crystal, symmetry, system, theory, density of states within about 0.4 eV of the Fermi level [states/eV per atom]
B20 NiSi, P213, -, vdW-DF3-opt2, 0.353
AlPt2ScCa, I-4m2, "neutral vacant Al site, 45-atom cell", r2SCAN, 0.529
Sn3Ge4Si5, Pm, -, MS-PBEl, 0.038
Al5Ag, P-3m1, -, HSE06, 0.333